{"formula": "clean TiN(100) surface", "case": "Mo(CO)6 adsorbed on a full inhibitor layer of butanethiol (bound by BuSH → C4H9S* + ½ H2; 5.6 per nm²), 1.78 nm² cell", "xc": "rev-vdW-DF2//r²SCAN+rVV10", "remark": "not checked against measurements; its electronic state is in doubt; the reference layer relaxed to a lower form", "adsorption energy of the intact molecule, negative when bound [eV]": -0.25}
{"formula": "Cu (111), bare", "case": "RuO4 adsorbed on a full inhibitor layer of isopropanol (bound by iPrOH → C3H7O* + ½ H2; 3.4 per nm²), less one molecule per cell,, 1.48 nm² cell", "xc": "rev-vdW-DF2//r²SCAN+rVV10", "remark": "not checked against measurements; the inhibitors move aside, over an unknown barrier", "adsorption energy of the intact molecule, negative when bound [eV]": -2.69}
{"formula": "bare amorphous HfO2", "case": "(cyclopentadienyl)tris(dimethylamido)hafnium adsorbed, 1.19 nm² cell", "xc": "r²SCAN+rVV10", "remark": "crowded by its periodic images; one patch of a glass that a learned potential made", "adsorption energy of the intact molecule, negative when bound [eV]": -3.19}
{"formula": "amorphous SiO2 with 4.1 OH per nm²", "case": "H2 adsorbed on a full inhibitor layer of butanoic acid (bound by nPrCOOH + OH* → C4H7O2* + H2O; 3.4 per nm²), 1.45 nm² cell", "xc": "r²SCAN+rVV10", "remark": "this method missed its lab check on layers' densities and losses; one patch of a glass that a learned potential made; the slab has a lower form", "adsorption energy of the intact molecule, negative when bound [eV]": -0.10}